First-principles data

1. NaV4O8 in I-4, element: Na: r2SCAN+U mean voltage of taking out all its Na 2.84 V